Crystal; Case; Theory; Remark; r(La_attacked–O_leaving) [Å]; r(La_attacked–Cl_molecule) [Å]; Internuclear distance r from the transferred H to the Cl of the attacking molecule [Å]; Distance between the leaving O and the transferred H [Å]
amorphous La2Si2O7; reaction La-O + HCl → La-Cl + H-O of one molecule with one La-O bond, at one 2.43 Å bond picked for a low transition state, with the attacked La bonded to 9 O, and the leaving O to 1 Si and 2 La at angles of 103° and 110° to the bond, in the product; r2SCAN+rVV10; "a learned potential made the glass; other bonds change too; the molecule falls apart with no barrier; the attacked bond doesn't fully break"; 2.68; 3.22; 2.33; 0.98